According to r2SCAN-D4//ωB97X-D3(BJ), the gas-phase dissociative electron attachment e⁻ + V(NtBu)Br3 → VBr3⁻ + NtBu (remark: not checked against measurements; the double hybrid and the other functionals disagree) has a thermochemical threshold Eth(0 K) of 1.40 eV.
According to PBEsol on r2SCAN geometries, O on N's site (0.9 Å outside the electrode's outer plane; nearest its centre are O at 0.0 Å, Hf at 2.1 Å and Ta at 2.2 Å) in a stack of amorphous HfO2 layer between (001)-oriented TaN electrodes with an additional 4.8 oxygen atoms per square nanometre (remark: atoms' shifts narrowly missed their lab check; one small model of the interface; the stack has a lower, rebuilt form) has an initial-state Hf 4f binding energy shift due to the defect, for a single atom 3.7 Å from the defect centre of -0.04 eV.
At the optB88-vdW//rev-vdW-DF2 level, ScCp2Cl adsorbed on Al/Sc-terminated Al3Sc(111) precovered with 5.4 C2H5 per nm² (2.03 nm² cell) (remark: the same calculation in rev-vdW-DF2 missed its lab check on clean surfaces; it binds differently on the clean surface) shows a coverage-induced change in adsorption energy from the clean surface (positive if weaker) of 0.59 eV.
At the r2SCAN+rVV10 level, the reaction GeH4 → GeH3* + H* (dissociative adsorption) on bare Cu(111) (0.88 nm² cell) (remark: not checked against measurements) shows an adsorption energy before reaction (negative if bound) of -0.40 eV and an energy change on going from the separated reactants to the product of -1.18 eV.